Simulation summary

Crystal; Symmetry; Case; Theory; Remark; Result
TiO2:Sn (rutile, 4 Sn_Ti in 8 f.u.); -; one SQS realization, zero-stress geometry, s.g. Cm, axes in the parent rutile setting with a ≤ b; r²SCAN+rVV10; "not checked against measurements; undoped rutile TiO2 comes out much too soft; includes local shifts around the defects"; "avg. Ti polar shift ∥ a 0.045 Å; b component of the average Ti polar displacement 0.045 Å; average c-axis polar displacement of titanium atoms 0.004 Å"
reaction RuCl4* + AlCl2* → AlCl3* + RuCl3* on the Al-terminated RuAl(100) surface; -; -; r²SCAN+rVV10//rev-vdW-DF2; "the same calculation in rev-vdW-DF2 missed its lab check; the saddle is only one stage's, and another may be higher; DFT didn't follow the whole path"; ΔE‡ from the separately adsorbed reactants 0.40 eV
a-InGaZnO4 model prepared by cooling at 270 K/ps; -; O atom (neighbours Zn at 1.87 Å (which has 4 O), Zn at 1.98 Å (5 O), In at 2.08 Å (6 O), In at 2.22 Å (6 O)), melt-quench model no. 3, without defects, 1 eV smearing, energy calibration from the experimental ZnO peak position; r²SCAN with a full core hole; "not checked against measurements; a learned potential made the glass"; "O K-edge XAS peak cross-section (1st of 2 peaks) 1.26 Mb; O K-edge XANES peak height (absolute cross section, 2nd of 2 peaks) 0.91 Mb"
the reaction MoO2Br* → MoO2* + Br* on Mo(111); -; -; harmonic transition-state theory on RPBE//rev-vdW-DF2; -; "lg(k_fwd/s⁻¹) at 200 °C 10.9; lg(k_fwd/s⁻¹) at 300 °C 11.2; lg(k_fwd/s⁻¹) at 400 °C 11.4; log10 kb (s⁻¹ per site, unit coverages) at 300 °C 9.3"
reaction N2H4* + Cl* → NH2NH* + HCl* on Rh(111) precovered with 6.0 Cl per nm²; -; cell cross-section 1.01 nm^2; rev-vdW-DF2; not checked against measurements; reaction energy with each species adsorbed separately 0.88 eV
isolated Se⁰–Zr⁰ atom pair; -; lowest electronic state found, unrestricted calculation; scalar-relativistic MP2; "less sure, as one determinant describes the pair poorly; unlike r2SCAN's"; net number of unpaired spins at a separation of 1.2 Å 2
the gas-phase ion-pair formation e⁻ + RuF(OH) → RuF⁺ + OH⁻ + e⁻; -; -; PBE0-D3(BJ)//ωB97X-D3(BJ); not checked against measurements; thermodynamic threshold energy at 0 K 10.70 eV
ClF3 adsorbed on Ru(0001) precovered with 1 ML H in fcc hollows; -; molecular adsorption, coverage 0.99 nm⁻²; r²SCAN+rVV10; at best metastable, as a reacted form is lower in r2SCAN+rVV10; "minimum Cl-Ru distance between adsorbate Cl and surface Ru 3.09 Å; largest change in Cl-F bond length on adsorption 0.103 Å"
amorphous Ga-Zn oxide (Ga:Zn = 5:1); -; "O atom (bonded to 3 Ga; 3.17 Å from the defect) at an O vacancy holding one H (charge -1; as H on metal; the missing O was bonded to 2 Ga and 2 Zn; nearest metals Ga at 1.4 Å, Ga at 1.7 Å, Ga at 2.1 Å, Ga at 3.0 Å and Ga at 3.6 Å)"; HSE06 on r²SCAN geometries; "such values missed their lab check; a learned potential made the glass; metals trap two of the electrons, and in HSE06 such forms are almost never as stable as charge +1"; oxygen-17 quadrupolar coupling C_Q 5.78 MHz
a free-standing (001) film of 6 cation layers cut from tetragonal (P42/nmc) ZrO2; -; indexed on a 3.6 × 3.6 × 5.2 Å cell, with 2 HF taken up on each face per 26 Å² cell; PBEsol on r²SCAN+rVV10 geometries; "not checked against measurements; it may have no barrier to the lower form; only metastable"; "γ_surf (mean of both faces, relative to the crystal and free HF at 0 K) -0.5 J m⁻²; E − E_ref (ref.: bulk monoclinic P21/c with isolated HF at 0 K) -65.0 meV per cation; [E(slab + n HF) − E(bare slab) − n E(HF)]/n -1.523 eV"
thermal atomic layer deposition of TiSi2 on the Si-terminated (111) surface of C54-TiSi2 by sequential exposure to Ti(C6H6)2, Si2Cl6 and H2; -; doses: 10 Pa for 2 s then 100 Pa for 10 s then 100 Pa for 10 s, with 5 s purges; a mean-field microkinetic model on rev-vdW-DF2 (worse than guessing on published processes); "this model missed its lab check; the model has no sink for the precursor's carbon, so any that stays limits growth; saturation is unsure, as dense layers rebuild the surface; no growth of TiSi2, with solid TiC favoured; that may be false, as this functional puts deposition too far uphill; the lack of growth may be false, as a ligand can't leave in the model"; "net growth per cycle (GPC) of Si at 100 °C 0.00 atoms/nm²; net growth per cycle (GPC) of Ti at 100 °C 0.00 atoms/nm²"
an O vacancy with added 2 H near the interface of amorphous HfO2 on amorphous InGa3Zn2O8; -; 0.1 Å into the amorphous HfO2 from interface 2; TASK; "one site in one model; shallow levels aren't counted; the passivant doesn't stay bonded at the defect; includes a wider rearrangement of the stack"; "most stable defect charge state with the Fermi energy at the amorphous InGa3Zn2O8 valence-band edge 4 e; equilibrium charge state at EF = EC in a-InGa3Zn2O8 2 e"
alpha-aluminum oxide; -; C on the O site (C_O), charge +3, C1 symmetry, local vibrational mode: the 2nd highest of 2, an asymmetric O-C-O stretch; r2SCAN; "its lab check passed, but had no case like this; may lie within the host's longitudinal optical band"; "harmonic wavenumber 924 cm^-1; harmonic wavenumber ν̃ with the defect's carbon-12 atom replaced by carbon-13 908 cm^-1; harmonic LVM frequency with one ¹⁶O located 1.45 Å from the defect C replaced by ¹⁸O 914 cm^-1"
Si–O bond cleavage in Si(OSiH3)F2-OSiH3 (a cluster model of SiO2) by HCl in aqueous solution; -; 1 mol dm⁻³ preassociated etchant, 3 further water molecules treated explicitly, direct adduct-free route, not the lowest-lying one located; DLPNO-CCSD(T)/CBS//B3LYP-D4 plus ωB97M-V/SMD solvation; this method missed its lab check; Δ‡G at 25 °C (greatest increase from the reactants or any preceding local minimum) 95.9 kJ mol⁻¹
tetragonal Mo5Si3; I4/mcm; r2SCAN structure; r²SCAN + Boltzmann transport with a constant mean free path; "this method missed its lab check; the bands' parts of the mean Hall coefficient nearly cancel, so unequal scattering could change even its sign"; "295 K Hall concentration (unsigned, from the mean Hall coefficient) 4.00 ×10²² cm⁻³; μ_Hall/ℓ (T = 295 K, MFP ℓ in nm) 0.978 cm²/Vs"
the reaction Ti(CH3CH(CH3)O)4(NH3)* → Ti(CH3CH(CH3)OH)(CH3CH(CH3)O)3(NH2)* on N/Ti-terminated TiN(100); -; -; RPBE//rev-vdW-DF2; this method puts whole depositions too far uphill; reaction energy with each species adsorbed separately 0.06 eV
thermal atomic layer deposition of RhAl on the Al/Rh-terminated RhAl(110) surface using rhodium acetylacetonate (Rh(acac)3) followed by Al(CH3)2Cl and then H2; -; doses: 10 Pa for 2 s then 100 Pa for 10 s then 100 Pa for 10 s, with 5 s purges, acac: acetylacetonate; a mean-field microkinetic model on RPBE//rev-vdW-DF2 (worse than guessing on published processes); "this model missed its lab check; the model has no sink for the precursor's carbon, so any that stays limits growth; no growth of RhAl; that may be false, as this functional puts deposition too far uphill; not yet steady"; "net growth per cycle (GPC) of Al at 300 °C 0.00 atoms/nm²; net growth per cycle (GPC) of Rh at 300 °C 0.00 atoms/nm²; net growth per cycle (GPC) of Al at 400 °C 0.025 atoms/nm²; net growth per cycle (GPC) of Rh at 400 °C 0.00 atoms/nm²"
bare copper(111); -; "reaction RuO4 → RuO4* (between the inhibitors) at a full inhibitor layer of 1-hexyne (bound by BuCCH → C6H9* + ½ H2; 6.1 per nm²), simulation cell cross-section 1.48 nm²"; rev-vdW-DF2//r²SCAN+rVV10; "not checked against measurements; the inhibitors move aside, over an unknown barrier; the top may be a constrained point on the way into the layer"; saddle-point energy relative to the isolated reactants 0.52 eV
non-crystalline In-Zn oxide of metal composition In:Zn = 1:3; -; Zn atom (bonded to 4 O at 1.90 to 2.12 Å), defect-free, melt-quenched sample 4; LAK on r²SCAN geometries; "such values missed their lab check; a learned potential made the glass"; zinc-67 quadrupolar coupling C_Q 24.4 MHz
gas-phase NH2⁺ formation via e⁻ + BF2(NH2) → BF2 + NH2⁺ + 2e⁻; -; -; r²SCAN-D4//ωB97X-D3(BJ); not checked against measurements; thermodynamic threshold energy at 0 K 16.61 eV
gaseous SbO⁻; -; triplet, anion of: antimony monoxide; ωB97M-V//ωB97X-D3(BJ); the singlet is spin-contaminated, so the true gap is probably about twice this; electronic energy difference (singlet minus triplet) 0.21 eV
hexagonal GaN; -; technetium at the gallium position, spin magnetic moments of 2 and 1 μB in charge states +2 and +1, respectively; r2SCAN; such energies were too low in their lab check; "Eem^vert (e⁻ capture, initial q = +2) 0.71 eV; vertical photoionization energy for electron emission from charge state +1 1.66 eV; vertical emission energy for radiative hole capture at charge state +1 0.71 eV; vertical optical ionization energy, hole to the valence band, initial charge state +2 1.66 eV"
non-crystalline In-Ga oxide of metal composition In:Ga = 1:2; -; "In atom (with a share of the trapped electrons; neighbours O at 2.01, 2.10 and 2.22 Å; nearest metal Ga at 2.49 Å; 2.19 Å from the defect) at an O vacancy (charge 0; the missing O was bonded to 1 In and 2 Ga; nearest metals Ga at 1.6 Å, Ga at 1.8 Å, In at 2.2 Å, Ga at 3.2 Å and Ga at 3.5 Å)"; HSE06 on r²SCAN geometries; "such values missed their lab check, which had only other elements; a learned potential made the glass"; "¹¹⁵In NQCC (C_Q) -523 MHz; EFG asymmetry parameter η 0.30"
bixbyite indium(III) oxide; Ia-3; Cu on the In site (Cu_In), charge 0, spin 1, on the In site with 6 O at a mean 2.18 Å, about S6 symmetry, nucleus: In with 6 O at 2.18 to 2.19 Å, 5.07 Å from the atom with the most spin, mean of 6 alike; HSE06; the isotropic part lacks core polarization; "¹¹⁵In isotropic hyperfine constant -3.08 MHz; ¹¹⁵In dipolar hyperfine coupling T (A∥ = A_iso + 2T) 0.10 MHz"
aqueous [In(OH)3-OSi(OH)3]⁻; -; prior to attack on the bond marked by the dash; B3LYP-D4/C-PCM; continuum solvation is poor at so high a charge; length of the In–O bond to the leaving group 2.090 Å
wurtzite AlN; P63mc; interstitial C, charge +2, atom: C with 1 N at 1.19 Å and 1 Al at 1.92 Å, part of the defect; HSE06 ΔSCF on r²SCAN geometries; such values missed their lab check; ΔEB(C 1s) relative to C_N (q = -1) 8.48 eV
reactant complex of the gas-phase reaction Zr(N(CH3)2)4 + SiH(NH2)3 → ZrH(N(CH3)2)3 + Si(NH2)3(N(CH3)2); -; "singlet; second reactant: a molecular model of a hydride on nitride; surface modeled: silicon nitride"; ωB97X-D3(BJ); -; "entropy relative to the separated reactants at 298 K and 1 bar -196.6 J/(mol K); r_Zr–N (extra reactant–reactant bond) 2.54 Å; Mayer bond order for the additional inter-reactant Zr-N bond 0.29; Hirshfeld partial charge summed over the first reactant's atoms -0.15 e"
gaseous MgCl(OEt); -; name: chloro(ethoxo)magnesium; ωB97X-D3(BJ); -; "r(Mg-Cl) 2.176 Å; r(Mg-O) 1.754 Å; Cl–Mg–O angle 179 degrees"
the reaction Al(Me-amd)(CH3)* → Al(Me-amd)* + CH3* on Al/Sc-terminated Al3Sc(111); -; Me-amd: N,N'-dimethylacetamidinate; optB88-vdW//rev-vdW-DF2; the same calculation in rev-vdW-DF2 missed its lab check; forward barrier Ea,fwd, referenced to the adsorbed reactant 1.12 eV
gaseous Au(CNMe)⁺; -; singlet, cation of: (methyl isocyanide)gold; ωB97X-D3(BJ); -; "zero-point energy EZP 1.304 eV; lowest vibrational frequency in the harmonic approximation 148 cm^-1; highest harmonic frequency 3200 cm^-1"
Rh_6 on clean distorted-cubic TaN(100); -; energetically preferred flat adsorption geometry; PBEsol; a soft, vacancy-free slab, unlike the real crystal; "shortest Rh-Rh internuclear distance in the cluster 2.56 Å; d_min(N_surf) 2.02 Å; cluster charge by Bader (QTAIM) partitioning -2.31 e; net Hirshfeld spin moment of the cluster 0.0 Bohr magnetons; metal–support adhesion energy of the whole cluster, with the free cluster held in its adsorbed shape (positive if bound) 17.92 eV"
sphalerite-type AlN with Mg and Hf occupying 12.5% and 12.5% of the cation sublattice, respectively; -; relaxed lattice parameters and positions (zero stress), one Al36Mg6Hf6N48 SQS, no configurational averaging; LDA; not checked against measurements; ΔE vs. wurtzite (B4) 49.1 meV per formula unit